Computed values

- o-HfO2 (space group Pca21), Sc-for-Hf substitution (ScHf), charge +1, spin 1, about C1 symmetry, nucleus: Hf with 7 O at 2.02 to 2.25 Å, 2.25 Å from the atom with the most spin: hybrid DFT (HSE06) (remark: a lower, rearranged state exists; the electron may be partly the host's own; the isotropic part lacks core polarization) Hf-177 isotropic HFCC -7.49 MHz, ¹⁷⁷Hf dipolar HFC A_dip (A∥ = A_iso + 2A_dip) 0.36 MHz